DFT results

Calculations on an iron-for-silicon substitution in zinc-blende SiC (3C polytype, charge +1, spin 1/2, about D2d symmetry, nucleus: C with 1 Fe at 1.89 Å and 3 Si at 1.91 to 1.92 Å, 1.89 Å from the atom with the most spin, mean of 4 alike) with HSE06 (remark: the ground state is unsure; may be spin-contaminated) yield a smallest-magnitude principal component of the carbon-13 HFC tensor of -30.1 MHz, a middle principal component of the carbon-13 HFC tensor (ordered by magnitude) of -33.6 MHz, a largest-magnitude principal component of the carbon-13 HFC tensor of -65.6 MHz and a part of the ¹³C hyperfine constant a_iso due to core-electron spin polarization of 18.2 MHz.